- GeSi7 in R-3m, no. 166, N at the Ge position (N_Ge), in-plane biaxial strain of +0.8%, (0001) orientation (pseudocubic {111}), 1-in-4 substitution: SevenNet-l3i5 (machine-learned potential) substitution energy 0.4 eV
- BaPd2PSb in Fmmm, no. 69, Se at the P position (Se_P), 1 of 6 replaced: DFT-PBEsol electronic DOS in a window of about ±0.4 eV centered on the Fermi energy 0.416 states/eV per atom
- SiTe2 in P21/c, no. 14, 2D sheet, layer count 1: r2SCAN+rVV10 ionization potential (IP) 5.3 eV
- (010)-oriented V2Se3 surface in P21/m, no. 11, film thickness 11.4 Å: DFT-PBEsol electronic DOS in a window of about ±0.2 eV centered on the Fermi energy 0.706 states/eV per atom
- (010)-oriented CuClI surface in P-1, no. 2, film thickness 11.7 Å: DFT-PBEsol work function 6.3 eV
- RhCu5 in P4/mmm, (110) surface, 3.7 Å film: DFT-HSE06 electronic DOS in a window of about ±0.2 eV centered on the Fermi energy 0.488 states/eV per atom
- (110)-oriented NbW2Mo4 surface in I4mm, no. 107, film thickness 11.1 Å: DFT-PBEsol E_surf 3.2 J/m²
- Rb2CdNiF6 in Fm-3m, no. 225: DFT-PBEsol (remark: not the ground state) Poisson's ratio from the Hill-averaged bulk and shear moduli 0.309, longitudinal sound speed in the polycrystalline material 4.785 km/s, transverse elastic wave velocity in the polycrystal 2.515 km/s, Debye characteristic temperature from elastic data 339.3 K
- NbMnCoGa in F-43m, no. 216, neutral vacant Mn site (Va_Mn), calculated in a cell of 32 atoms: DFT-PBEsol average outward relaxation of the first-neighbor shell around the defect -0.046 Å, maximum atomic displacement in the host lattice 0.084 Å
- Ga5AlN5As in P3, neutral N vacancy (site 3 of 3), 36-atom cell, from the pure elements: DFT-HSE06 (remark: doubtful: it includes the strain energy of another functional's geometry) defect formation energy 3.1 eV
- V2Mn4GeSi in P4/mmm, neutral V vacancy (site 1 of 2), 32-atom cell, from the pure elements: DFT-PBEsol defect formation energy 2.8 eV
- W2MoN3 in P-6m2, no. 187, S at the N position (S_N) (next to 6 W), 1 of 12 replaced: MS2 (remark: doubtful: it includes the strain energy of another functional's geometry) substitution energy 2.2 eV